Formula  System  Theory  Remark  Mean O 1s binding energy shift in the initial-state approximation, relative to the same atoms without the defect [eV]
InGaZnO4 with an amorphous structure  12 O atoms (those within 4 Å of the defect) at an O vacancy (charge +2; the missing O was bonded to 1 In, 1 Ga and 1 Zn; nearest metals Zn at 2.3 Å, In at 2.6 Å, Ga at 2.7 Å, Zn at 3.2 Å and In at 3.4 Å)  r2SCAN meta-GGA  not checked against measurements; a learned potential made the glass; without the cell's charged background, about 0.2 eV higher per unit of positive charge  0.12